Calculated properties

Calculations on Cu substituting for Hg (CuHg) (next to 4 Br) in HgBrI (P-4m2, tetragonal) (1 out of 8) with PBE+D3(BJ) yield a length of lattice vector a of 4.261 Å, a unit cell dimension c of 11.69 Å, an average of the 4 shortest interatomic distances from the doping site of 2.437 Å and a lattice volume change on a per-atom basis of -3.370 %.